Computed values

pirquitasite (Ag₂ZnSnS₄) (space group I4̄, #82)
functional: DD-RSH-CAM with spin-orbit coupling
computed difference between the lowest direct and fundamental band gaps (E_dir − Eg) in DD-RSH-CAM: 0.00 eV

BiSbBr₆ (space group R3, #146)
functional: DD-RSH-CAM with spin-orbit coupling
computed difference between the lowest direct and fundamental band gaps (E_dir − Eg) in DD-RSH-CAM: 0.04 eV